First-principles data

With hybrid DFT (HSE06), we obtain for Mg$_2$TaN$_3$ (space group C2/c) (-1.5% uniaxial strain parallel to [010]) a longest N bond length in the first coordination shell of 2.233 Å and a mean ε$_{trans}$ of 0.518 %.
Calculations on the sodium indium bismuth iodide Na2InBiI6 (space group R3) with hybrid DFT (HSE06) (remark: doubtful) yield a conduction-band effective mass of 0.60 m0.
Calculations on Ti$_4$W$_5$ (space group P-3m1) (+1% (10-10) biaxial strain) with HSE03 yield a V/N of 16 Å³/atom.
With MS-PBEl, we obtain for LaCoGa$_2$ (space group Cmcm) (remark: doubtful: it includes the strain energy of another functional's geometry) an enthalpy of formation of -0.5 eV/atom.
With N12-SX, we obtain for VSn2Se6 (space group C2/m) (+3% uniaxial strain along [010]) a calculated E$_{gap}$ of 0.0 eV.
With SCAN, we obtain for MoCoGe (space group P6$_3$/mmc) (at 6 GPa) an average DOS within approximately ±0.2 eV of the Fermi level of 0.994 states/eV per atom.
Calculations on Al$_2$BiO$_5$ (space group C2/c) with AM05 (remark: doubtful: it includes the strain energy of another functional's geometry) yield an enthalpy of formation of -2.1 eV/atom.
Calculations on Ti2Co3Rh3 (space group R-3m) with PET-OMat-S (machine-learned potential) yield a C44 of 91.70 GPa, a Poisson's ratio (Hill) of 0.275, an isotropic aggregate V$_P$ of 6.055 km s⁻¹, a polycrystalline transverse sound velocity of 3.373 km s⁻¹ and a Debye temperature derived from elastic moduli of 475.1 K.